Simulation summary

Compound & Symmetry & Case & Theory & Remark & Result \\
\hline
NbSSe & P3m1 & - & GFN1-xTB (tight binding) & - & density of states within about 0.4 eV of the Fermi level 1.034 states/eV per atom \\
NbWS$_3$Se & P3m1 & vanadium substitutional on niobium, site fraction 1/4 & PBE+D3(BJ) & - & density of states within about 0.4 eV of the Fermi level 0.344 states/eV per atom; spin polarisation near the Fermi level -5.62 %; net spin moment of the cell 1.961 μB; largest spin moment on one atom 0.751 μB \\
Sr2Ni2SiGe & Pmm2 & - & r2SCAN & - & density of states within about 0.4 eV of the Fermi level 0.774 states/eV per atom \\
NbVW2S7Se & Pm & - & PBE+D3(BJ) & doubtful & density of states within about 0.4 eV of the Fermi level 0.462 states/eV per atom \\
CdO & Fm-3m & neutral Cd vacancy, 32-atom cell & PBEsol & doubtful: the average over energy may be far from the value at the Fermi level itself, and can even change the other way & density of states within about 0.4 eV of the Fermi level 0.329 states/eV per atom \\
FeNiB$_2$ & Pmc2$_1$ & - & r2SCAN & - & density of states within about 0.4 eV of the Fermi level 0.354 states/eV per atom \\
InGaNAs & R3m & neutral gallium vacancy defect, calculated in a cell of 28 atoms & optB88-vdW & - & density of states within about 0.4 eV of the Fermi level 0.174 states/eV per atom \\
CsRb3Au7Sn2 & R3m & - & PBEsol & - & density of states within about 0.4 eV of the Fermi level 0.260 states/eV per atom; energy of mixing from Cs4Au7Sn2 and Rb4Au7Sn2 in the R-3m structure 1.028 meV/atom \\
MoRuN$_2$ & P6$_3$/mmc & neutral molybdenum vacancy defect, calculated in a cell of 32 atoms & LDA & - & density of states within about 0.4 eV of the Fermi level 0.697 states/eV per atom \\
TaNbN & Cm & carbon substitutional on nitrogen (site 2 of 2), doped with 16.7% carbon & r2SCAN & doubtful: the average over energy may be far from the value at the Fermi level itself, and can even change the other way & density of states within about 0.4 eV of the Fermi level 0.330 states/eV per atom \\
TaMoS$_3$Te & P3m1 & - & PBE+D3(BJ) & doubtful & density of states within about 0.4 eV of the Fermi level 0.383 states/eV per atom \\
Ta$_2$Mo$_2$SSe$_7$ & P3m1 & arsenic substitutional on selenium (site 4 of 7), doped with 14.3% arsenic & PBE+D3(BJ) & doubtful & density of states within about 0.4 eV of the Fermi level 0.551 states/eV per atom \\
Mo2CuAl5 & P4/mmm & Hg substituting for Al (next to 6 Al, 2 Cu and 4 Mo), 10% Hg & r2SCAN & doubtful & density of states within about 0.4 eV of the Fermi level 0.256 states/eV per atom \\
ZrTiN$_2$ & P$\bar{6}$m2 & - & TPSS & - & density of states within about 0.4 eV of the Fermi level 0.310 states/eV per atom \\
Ni4AgCuSn2 & R-3m & neutral Ni-on-Cu antisite, 32-atom cell & LDA & - & density of states within about 0.4 eV of the Fermi level 0.556 states/eV per atom \\
MnB$_2$ (manganese diboride) & P6/mmm & neutral hydrogen interstitial defect, calculated in a cell of 24 atoms & PBEsol & - & density of states within about 0.4 eV of the Fermi level 0.314 states/eV per atom; spin polarisation near the Fermi level 5.51 %; net spin moment of the cell 0.157 μB; largest spin moment on one atom 2.117 μB \\